InAl7N8 (space group Cm), K on In's site, an ordered alloy by r2SCAN with HSE06 band edges (remark: a further charge may be stable) → highest stable charge 0.00 e, lowest stable charge -2 e
cubic diamond (carbon), substitutional titanium atom by HSE (remark: a charge may not be stable; this method missed its lab check) → highest stable charge 1 e
ordered Ge₀.₂₅Si₀.₇₅ (space group P4̄m2, no. 115), germanium-site lanthanum, ordered alloy by DD-RSH-CAM (remark: this method missed its lab check) → highest stable charge 1 e, lowest stable charge -1 e
2H-WSe2 (space group P63/mmc), interstitial Cu by r2SCAN+rVV10 with HSE06 band edges (remark: a lower state may be missing) → highest stable charge 1 e, lowest stable charge 0.00 e
zinc selenide (ZnSe), boron interstitial by r2SCAN with HSE06 band edges (remark: a lower state may be missing) → highest stable charge 3 e, lowest stable charge -1 e
tetragonal perovskite lead titanate, lead-site hafnium by DD-RSH-CAM (remark: a further charge may be stable) → highest stable charge 2 e, lowest stable charge 0.00 e
cubic cadmium sulfide (space group F4̄3m, no. 216), cadmium-site hafnium by r2SCAN with HSE06 band edges (remark: a further charge may be stable) → highest stable charge 2 e, lowest stable charge 0.00 e
rutile (titanium dioxide), nickel interstitial by HSE (remark: a lower state may be missing; a further charge may be stable; this method missed its lab check) → highest stable charge 4 e, lowest stable charge 0.00 e
trigonal tellurium, substitutional chlorine atom by HSE (remark: this method missed its lab check) → highest stable charge 1 e, lowest stable charge -1 e
aluminum nitride (AlN), gold interstitial by DD-RSH-CAM (remark: a lower state may be missing; a further charge may be stable; this method missed its lab check) → highest stable charge 3 e, lowest stable charge -1 e
zinc-blende AlP (space group F-43m), Fe on Al's site by r2SCAN with HSE06 band edges (remark: a further charge may be stable; this method missed its lab check) → highest stable charge 0.00 e, lowest stable charge -1 e
ordered Hf₀.₅Zr₀.₅O₂ (space group Cmmm, no. 65), zirconium-site tungsten by r2SCAN with HSE06 band edges (remark: a further charge may be stable) → highest stable charge 2 e, lowest stable charge -1 e
α-Al2O3 (space group R-3c), As on O's site by r2SCAN with HSE06 band edges (remark: a further charge may be stable; this method missed its lab check) → highest stable charge 5 e, lowest stable charge -1 e
rutile germanium dioxide (space group P4₂/mnm, no. 136), oxygen-site carbon by HSE (remark: a further charge may be stable) → highest stable charge 0.00 e, lowest stable charge -1 e
cubic yttrium oxide, yttrium-site antimony, site 8a, first coordination shell 6 × O, average site–O distance 2.28 Å by HSE → highest stable charge 2 e, lowest stable charge -2 e
ordered GeSe₀.₇₅S₀.₂₅ (space group P1̄, no. 2), sulfur-site fluorine, ordered alloy by HSE (remark: this method missed its lab check) → highest stable charge 1 e, lowest stable charge -1 e
alpha-gallium oxide (space group R3̄c, no. 167), gallium-site hafnium by r2SCAN with HSE06 band edges (remark: a further charge may be stable; this method missed its lab check) → highest stable charge 1 e, lowest stable charge 0.00 e
ferroelectric orthorhombic hafnium oxide, ruthenium interstitial by HSE (remark: a lower state may be missing; the carriers may be the host's own; a charge may not be stable; this method missed its lab check) → highest stable charge 5 e
ordered Sc₀.₁₂₅Al₀.₈₇₅N (space group Cm, no. 8), tantalum interstitial, ordered alloy by r2SCAN with HSE06 band edges (remark: a lower state may be missing) → highest stable charge 5 e, lowest stable charge -2 e
gallium nitride (GaN), gallium-site tungsten by r2SCAN with HSE06 band edges (remark: a further charge may be stable) → highest stable charge 3 e, lowest stable charge 0.00 e
Ag adsorbed on free-standing single-layer 2H-WS₂ by dielectric-dependent range-separated hybrid r2SCAN (remark: a charge is only barely stable) → highest stable charge 1 e, lowest stable charge -1 e
orthorhombic tantalum(V) nitride, nitrogen-site bromine, 8f site, 3-fold Ta coordination, ⟨d⟩ = 2.01 Å by DD-RSH-CAM (remark: a further charge may be stable) → highest stable charge 2 e, lowest stable charge 0.00 e
4H-silicon carbide (space group P6₃mc, no. 186), manganese interstitial by r2SCAN with HSE06 band edges (remark: a lower state may be missing; a further charge may be stable) → highest stable charge 2 e, lowest stable charge -1 e
zircon-type ZrSiO₄, silicon-site niobium by r2SCAN with HSE06 band edges (remark: this method missed its lab check) → highest stable charge 1 e, lowest stable charge -1 e
2H-molybdenum diselenide, molybdenum-site zinc by DD-RSH-CAM (remark: a charge may not be stable) → highest stable charge 1 e
α-quartz silica (space group P3₂21, no. 154), silicon-site arsenic by HSE (remark: a further charge may be stable; this method missed its lab check) → highest stable charge 1 e, lowest stable charge -1 e
CdI2-type hafnium disulfide, lithium interstitial by r2SCAN+rVV10 with HSE06 band edges (remark: a lower state may be missing) → highest stable charge 1 e, lowest stable charge 0.00 e
indium antimonide (InSb), antimony-site oxygen by DD-RSH-CAM (remark: a further charge may be stable; this method missed its lab check) → highest stable charge 1 e, lowest stable charge 0.00 e
ceria (CeO2) (space group Fm-3m), interstitial As by HSE (remark: a lower state may be missing; a further charge may be stable; this method missed its lab check) → highest stable charge 5 e, lowest stable charge -1 e
wurtzite BeO (space group P63mc), Y on Be's site by r2SCAN with HSE06 band edges (remark: the carriers may be the host's own; this method missed its lab check) → highest stable charge 1 e
ZrO2 (space group Pca21), C on O's site, on the 4a site with 3 Zr + 1 O neighbours at a mean 2.23 Å by DD-RSH-CAM (remark: a further charge may be stable) → highest stable charge 4 e, lowest stable charge -2 e
In3AlAs4 (space group P-43m), Cu on Al's site, an ordered alloy by r2SCAN+rVV10 with HSE06 band edges (remark: this method missed its lab check) → highest stable charge 0.00 e, lowest stable charge -2 e